DFT results

At the DD-RSH-CAM level, substitutional Pb on the Zn site (Pb_Zn) in zinc-blende ZnSe (remark: a further charge may be stable) shows a highest stable charge of 2 e and a lowest stable charge of 0.00 e. According to rev-vdW-DF2//r²SCAN+rVV10, the etch reaction SnF4(s) + 4 HBr(g) → SnBr4(g) + 4 HF(g) of SnF4(s) [I4/mmm] (remark: only r2SCAN+rVV10 has a lab check's verdict) has an overall reaction energy per atom removed of -0.71 eV.